DFT results

crystal  symmetry  case  method  result
(101) SrCa2Au3 surface  P4/mmm, tetragonal  slab thickness = 6.9 Å  MS-B86bl  DOS within ~0.2 eV of E_F 0.512 states/eV per atom
cadmium iodide  -  Zn_Cd in a sheet, 1-in-16 replacement  HISS  calculated largest gap near E_F 3.833 eV; calculated occupied-unoccupied gap 3.833 eV